Formula  Case  Functional  Remark  Result
clean (110) facet of W  reaction MoO2(acac)2 → C10H13MoO6* + H* (by C-H scission; MoO2(acac)2 = bis(acetylacetonato)dioxomolybdenum) at a full inhibitor layer of acetic acid (bound by AcOH → C2H3O2* + ½ H2; 7.4 per nm²), less one molecule per cell,, surface cell area 1.48 nm²  optB88-vdW//r2SCAN+rVV10  not checked against measurements  energy of the transition state with respect to the separated reactants 0.89 eV; activation barrier relative to the adsorbed state 1.83 eV; E<sub>TS</sub>(inhibited) − E<sub>TS</sub>(uninhibited), each at its best site 6.07 eV
bare TiN(100) slab  reaction C2H5S* → C2H5* + S* at a full inhibitor layer of diethyl disulfide (bound by Et2S2 → 2 C2H5S*; 2.8 per nm²), surface cell area 1.78 nm²  transition-state theory on rev-vdW-DF2//r2SCAN+rVV10  r2SCAN+rVV10 missed its lab check on layers' densities and losses; a lower path may exist; with estimated vibrations  250 °C rate constant in the forward direction, as log10(k/s⁻¹) -4.7
amorphous HfO2 with 6.7 OH per nm²  reaction O-H* + Hf(MeCp)2Me(OMe) → O-Hf(MeCp)2Me* + MeOH (Hf(MeCp)2Me(OMe) = methoxo(methyl)bis(methylcyclopentadienyl)hafnium) at a full inhibitor layer of ethanol (bound by EtOH + OH* → C2H5O* + H2O; 5.9 per nm²), 1.19 nm² cell  rev-vdW-DF2//r2SCAN+rVV10  not checked against measurements; a surface atom is drawn up, over an unknown barrier; an unconfirmed saddle; one patch of a glass that a learned potential made  energy of the transition state with respect to the separated reactants 2.06 eV; activation barrier relative to the adsorbed state 2.78 eV; E<sub>TS</sub>(inhibited) − E<sub>TS</sub>(uninhibited), each at its best site 2.55 eV
model SiOCH: methylated a-SiO<sub>2</sub>, 2.8 Si-CH<sub>3</sub> nm⁻², 1.4 OH nm⁻²  reaction O-H* + Ru(tmm)(CO)3 → O-Ru(CO)3(tmm·H)* (Ru(tmm)(CO)3 = tricarbonyl(trimethylenemethane)ruthenium) at a full inhibitor layer of (3-aminopropyl)triethoxysilane (bound by APTES + H* → SiC7H18NO2* + C2H6O; 0.7 per nm²), surface cell area 1.45 nm²  optB88-vdW//r2SCAN+rVV10  not checked against measurements; one patch of a glass that a learned potential made; the slab may have a lower form  energy of the transition state with respect to the separated reactants 0.64 eV; activation barrier relative to the adsorbed state 1.52 eV; E<sub>TS</sub>(inhibited) − E<sub>TS</sub>(uninhibited), each at its best site 0.41 eV; adsorbed-product state energy with respect to the isolated reactants -0.38 eV
clean (111) facet of Cu  reaction Ru(PhEt)(Et-chd) → C16H21Ru* + H* (by C-H scission; Ru(PhEt)(Et-chd) = (1-ethyl-1,4-cyclohexadiene)(ethylbenzene)ruthenium), surface cell area 1.48 nm²  r2SCAN+rVV10  this method missed its lab check on barriers; a lower path may exist  activation barrier relative to the adsorbed state 1.22 eV; energy of the transition state with respect to the separated reactants -0.07 eV
clean (0001) facet of Ru  dicarbonyl(cyclopentadienyl)cobalt adsorbed on a full inhibitor layer of acetic acid (bound by AcOH → C2H3O2* + ½ H2; 7.6 per nm²), less one molecule per cell,, surface cell area 1.57 nm²  r2SCAN+rVV10  not checked against measurements  molecular adsorption energy (negative if bound) -0.52 eV